* amorphous HfO2 with 6.7 OH per nm², reaction O-[C4H12NSi]* + Hf(NO3)4 → O-Hf(NO3)3* + [C4H12NSi]NO3 at a full inhibitor layer of bis(dimethylamino)dimethylsilane (bound by SiMe2(NMe2)2 + H* → SiC4H12N* + C2H7N; 1.7 per nm²), 1.19 nm² cell: HSE06-D3(BJ)//r²SCAN+rVV10 (remark: not checked against measurements; one patch of a glass that a learned potential made) reaction energy (from the separated reactants to the adsorbed products) -0.27 eV, reaction energy (from the separated reactants to the separated products) 0.02 eV
* clean TiN(100) surface, (cyclopentadienyl)indium adsorbed on a full inhibitor layer of aniline (bound by aniline → C6H6N* + ½ H2; 4.5 per nm²), less one molecule per cell,, 1.78 nm² surface unit cell: rev-vdW-DF2//r²SCAN+rVV10 (remark: not checked against measurements; its electronic state is in doubt) molecular adsorption energy (negative if bound) -0.45 eV
* F-terminated amorphous SiO$_2$ (4.1 F nm⁻²), reaction F* + MoOCl4 → Cl* + MoOFCl3, 1.45 nm² surface unit cell: HSE06-D3(BJ)//r²SCAN+rVV10 (remark: r2SCAN+rVV10 missed its lab check on barriers; a higher saddle may lie on the way; one patch of a glass that a learned potential made; the slab has a lower form) activation barrier (from the adsorbed state) 1.46 eV, transition-state energy (relative to the separated reactants) 0.58 eV